DFT results

Formula, Theory, Remark, 0 K thermochemical threshold energy [eV]
gas-phase dissociative ionization e⁻ + Al(nPr)Cl2 → Al(nPr)Cl⁺ + Cl + 2 e⁻, B2GP-PLYP-D3(BJ)//ωB97X-D3(BJ), not checked against measurements, 11.61
the gas-phase dissociative ionization e⁻ + YF → Y + F⁺ + 2 e⁻, PBE0-D3(BJ)//ωB97X-D3(BJ), not checked against measurements; an atom's spin-orbit lowering may be too small, 24.12
gas-phase dissociative electron attachment e⁻ + GeMe2I → GeMe2 + I⁻, CCSD(T)//ωB97X-D3(BJ), not checked against measurements; a structure keeps a stray imaginary mode, -1.10
gas-phase dissociative ionization e⁻ + InMe2(iBu) → InMe(iBu)⁺ + CH3 + 2 e⁻, r2SCAN-D4//ωB97X-D3(BJ), not checked against measurements, 8.02